Calculated properties

Compound	Space group	System	Theory	Remark	Result
cubic Si (silicon)	Fd-3m, #227	coherent (111) twin boundary, 3% out-of-plane tensile strain, with work against the resulting constant stress counted in the energy	PBEsol on r2SCAN geometries	not checked against measurements	fault energy per unit area 0.9 mJ/m²
one carbon atom introduced into the amorphous Ru50Ta50 structure	-	in one cell, at the highest saddle of the easiest endless path, with nearby atoms Ta 2.07, Ta 2.12, Ta 2.17, Ta 2.19, Ru 2.20 Å away, without zero-point energy	DFT-r2SCAN	not checked against measurements; for H in metallic glasses such barriers are mostly above the measured ones; a learned potential made the glass	activation energy of permeation (per atom, from diamond) 0.83 eV; diffusion activation energy ED 1.61 eV
SiF4 on F-terminated monoclinic HfO2(-111), 18.3 F per nm²	-	intact molecule, surface coverage 0.76 nm^-2	HSE06-D3//r2SCAN+rVV10	not checked against measurements; the surface is metastable, as it has a lower form	energy of adsorption, negative when adsorption is favorable -0.41 eV
w-GaN:Sb with Sb at 33.3% of cation sites	-	unstressed single-domain crystal, disorder represented by a single Ga32Sb16N48 quasirandom cell	DFT-HSE06	not checked against measurements; functionals disagree widely	piezoelectric stress constant e33 -2.18 C m⁻²
amorphous Al2O3 layer between (001)-oriented TiN electrodes with an additional 5.2 oxygen atoms per square nanometre	-	Al atom (bonded to 5 O at 1.84 to 1.94 Å and 1 N at 2.11 Å; 2.0 Å into the amorphous Al2O3 from the electrode's outer plane) in a stack	r2SCAN ΔSCF	atoms' shifts narrowly missed their lab check; one small model of the interface; the stack has a lower, rebuilt form; the oxide's binding energies are probably too high	XPS binding energy of Al 2p with respect to the Fermi level, calibrated to a single experimental line 74.39 eV
gaseous WF6(NH3)	-	-	PBE0-D3(BJ)	-	d_min(W-F), central atom to ligand 1.849 Å; r_max(W–F), central atom to ligand 1.868 Å; coordination bond length W-N, central atom to ligand 2.268 Å; IAO net atomic charge on the central tungsten atom 2.44 e; atoms-in-molecules (AIM) charge of the central W atom 3.49 e
gas-phase dissociation AlPhCl2 → AlPhCl + Cl	-	-	r2SCAN-D4//ωB97X-D3(BJ)	not checked against measurements	dissociation energy at 0 K 5.05 eV
bare Co(0001)	-	Si atom (in C2H6Si; bonded to 2 C, and to 2 Co of the surface) of the adsorbed product of the step SiMe3* → SiMe2* + Me* (earlier: SiMe3(NMe2) dissociates at its bond to NMe2), coverage 1.19 per nm²	r2SCAN on r2SCAN+rVV10 geometries	the product may have lower forms	ground-state QTAIM charge of Si 1.60 e; Bader charge of Si with the core hole (hole charge included) 0.59 e; number of electrons gained by the adsorbate on core-hole formation from Bader analysis, which overestimates the charge transfer 1.43